Simulation summary

compound & space group & method & remark & formation energy [eV per atom] \\
\hline
ZrPt$_7$Si$_2$ & I4/mmm, No. 139 & MACE-MPA-0 (machine-learned potential) & - & -0.88 \\
MgLaPdAg & R3m, No. 160 & PET-OMAD-S (machine-learned potential) & - & -0.47 \\
YAu$_2$Ga$_2$ & I4/mmm, No. 139 & DFT (LDA) & doubtful: it includes the strain energy of another functional's geometry & -0.60 \\
ordered ZnSe$_{0.2}$Te$_{0.8}$ & I$\bar{4}$, No. 82 & WC & doubtful: it includes the strain energy of another functional's geometry & -0.45 \\
MgBeSn$_2$As$_4$ & I$\bar{4}$, No. 82 & DFT-PBEsol & - & -0.20 \\
Ag2ClI & I-42d & optPBE-vdW & - & -0.52 \\
KLiZnO$_2$ & C2/m, No. 12 & MACE-MPA-0 (machine-learned potential) & - & -1.64 \\
CaSc$_4$Ga$_5$ & P4/mmm, No. 123 & PET-OMat-S (machine-learned potential) & - & -0.55 \\
BaGe$_3$TeSe$_3$ & Cm, No. 8 & DFT (r2SCAN) & doubtful: it includes the strain energy of another functional's geometry & -0.61 \\
Na$_3$CoO$_2$ & P4$_2$/mnm, No. 136 & r2SCAN+rVV10 & doubtful: it includes the strain energy of another functional's geometry & -1.26 \\
Na$_5$GaGe$_2$ & P2$_1$/m, No. 11 & DFT-PBEsol & - & -0.12 \\
HfTa2WC4 & R3m & hybrid DFT (HSE06) & - & -0.61 \\
RuCo2Ni2Al5 & Amm2 & DFT (r2SCAN) & - & -0.65 \\
KSnFI2 & P21/m & r2SCAN+rVV10 & - & -1.76 \\
CuGe4 & P3121 & r2SCAN+rVV10 & - & 0.30 \\
ScRh$_2$Si & I4/mmm, No. 139 & optB88-vdW & doubtful: it includes the strain energy of another functional's geometry & -0.92 \\